Calculated properties

triclinic YBi5Ti3MoO18 (space group P1, triclinic) was studied in r2SCAN meta-GGA, where its electronic permittivity by r2SCAN equals 6.02.

orthorhombic NaGeB6 (space group Cmcm, orthorhombic) was studied in r2SCAN meta-GGA, where its energy of formation equals -0.01 eV/atom.

The (112) surface of Li2MgCd4SiTe8 (space group I-4m2) was studied in r²SCAN+rVV10, where its surface energy equals 0.35 J/m2.

Within r²SCAN+DMFT at 600 K with no U on the anions, paramagnetic, at long wavelengths, Ni4V2O9 (space group P-3c1) (double counting: following, bands: r2scan, kelvin: 600, wavelength: 633) is found to have a long-wave refractive index by DMFT of 2.41.